Simulation summary

At the dielectric-dependent r2SCAN hybrid on r2SCAN geometries level, interstitial Si at the 90° Shockley partial in Si (Fd-3m) (Burgers vector 1/6⟨112⟩, line along ⟨110⟩, glide plane (111), core structure: glide set, with the double-period reconstruction, one defect per 15.4 Å of line) (remark: the same calculation in r2SCAN missed its lab check) shows an Eb to the dislocation (Eb > 0 attractive), EF at midgap, q_core = 0, q_bulk = +2 of 2.12 eV.